Q: What does r²SCAN give for beta-Zn2P2O7?
A: The minimum Grüneisen parameter of zone-center modes above 50 cm⁻¹ is -1.87, the Gruneisen parameter of the highest-frequency Gamma-point phonon is 0.87, the slope of wavenumber versus pressure for the highest mode at the Brillouin zone centre is 7.32 cm⁻¹ per GPa, the ω_max(Γ) without LO-TO splitting is 1120 cm-1, the frequency–pressure slope of the highest-lying Raman line is 4.49 cm⁻¹ per GPa and the bulk modulus B under hydrostatic conditions is 134 GPa.